Simulation summary

Crystal & Symmetry & Method & Remark & Heat of formation [eV per atom] \\
\hline
Al6ZrSc2 & P6/mmm & HSE06 & doubtful: it includes the strain energy of another functional's geometry & -0.53 \\
Al2Ru & I4/mmm & r²SCAN-L & - & -0.70 \\
VHfC & Fmmm & PET-OMat-S (machine-learned potential) & - & -0.11 \\
Ag4PdCa & F-43m & LDA & - & -0.19 \\